We ran HSE06 on monoclinic CuCoSe4 in P2_1/c and found that its maximum absolute local magnetic moment on Co (atomic-sphere integration) is 1.02 Bohr magnetons, its maximum absolute local magnetic moment on Cu (atomic-sphere integration) is 0.12 Bohr magnetons and its maximum absolute local magnetic moment on Se (atomic-sphere integration) is 0.12 Bohr magnetons. We ran r²SCAN+U+rVV10 shifted to the HSE06 gap on monoclinic W2OF8 in P2/c and found that its computed offset of the absorption onset above the band gap is 0.01 eV, its E_onset (direct absorption, α = 10/μm) is 2.50 eV, its optical absorption coefficient for vertical transitions at a wavelength of 589 nm is 1.4 per μm and its theoretical maximum power conversion efficiency of a 0.5 μm thick solar cell from direct absorption is 16.3 %. When monoclinic Na3TmSc2Se6 in C2/m is calculated with r²SCAN shifted to the HSE06 gap, the refractive index along c* at a wavelength of 589 nm is 2.45, the refractive index for 589 nm light polarised parallel to the b-axis is 2.71 and the refractive index n along [100] at λ = 589 nm is 2.71. When Sc3Rh2 in P4/mmm is calculated with r2SCAN, the formation enthalpy is -0.84 eV/atom. When tetragonal SrMnRhP2 in I-4m2 is calculated with r2SCAN, the Vzz at the Sr nucleus is -2.01 ×10²¹ V/m², the (Vxx − Vyy)/Vzz at the Sr site is 0.00, the magnitude of the Sr quadrupole coupling constant is 14.8 MHz, the highest Sr NQR frequency is 2.47 MHz, the Vzz at the Mn nucleus is 1.57 ×10²¹ V/m² and the (Vxx − Vyy)/Vzz at the Mn site is 0.09. When monoclinic NbP4O12 in C2/c is calculated with r2SCAN, the 44 component of the elastic stiffness tensor in Voigt notation is 49.2 GPa, the 55 component of the elastic stiffness tensor in Voigt notation is 42.7 GPa, the 66 component of the elastic stiffness tensor in Voigt notation is 25.4 GPa, the 15 component of the elastic stiffness tensor in Voigt notation is 44.6 GPa, the 25 component of the elastic stiffness tensor in Voigt notation is -2.3 GPa and the 35 component of the elastic stiffness tensor in Voigt notation is 5.2 GPa. We ran r²SCAN+U on orthorhombic WPO5 in P2_12_12_1 and found that its effective mass of electrons along the crystallographic a axis is 4.2 m₀, its me* along c is 11 m₀ and its electron effective mass along [010] is 11 m₀. We ran r2SCAN on orthorhombic ZrCoP in Pnma and found that its interband imaginary permittivity ε″ at 0.5 eV is 30, its interband imaginary permittivity ε″ at 0.75 eV is 24, its interband imaginary permittivity ε″ at 1 eV is 33, its interband imaginary permittivity ε″ at 1.25 eV is 35, its interband imaginary permittivity ε″ at 1.5 eV is 32 and its interband imaginary permittivity ε″ at 2 eV is 23. When NbNiPd in Pmmn is calculated with r2SCAN, the mean interband ε″ (800–2500 nm) is 30. We ran r2SCAN on rhombohedral AgZn7Al12 in R-3 and found that its R(450 nm) is 90 %, its R(550 nm) is 91 %, its R(633 nm) is 91 % and its R(650 nm) is 91 %. We ran r2SCAN on orthorhombic YZr2Ga in Cmcm and found that its 11 component of the elastic stiffness tensor in Voigt notation is 97.1 GPa, its 12 component of the elastic stiffness tensor in Voigt notation is 59.7 GPa, its 13 component of the elastic stiffness tensor in Voigt notation is 63.9 GPa, its 22 component of the elastic stiffness tensor in Voigt notation is 124 GPa, its 23 component of the elastic stiffness tensor in Voigt notation is 54.0 GPa and its 33 component of the elastic stiffness tensor in Voigt notation is 91.6 GPa. When monoclinic AgRuF5 in C2/c is calculated with r2SCAN, the Ag 4d orbital occupancy per atom is 9.9, the barycentre of the filled part of the Ag 4d band referenced to the valence band edge Ev is -1.07 eV, the Ru 4d orbital occupancy per atom is 5.6, the barycentre of the filled part of the Ru 4d band referenced to the valence band edge Ev is -3.75 eV, the F 2p orbital occupancy per atom is 5.5 and the barycentre of the filled part of the F 2p band referenced to the valence band edge Ev is -4.87 eV.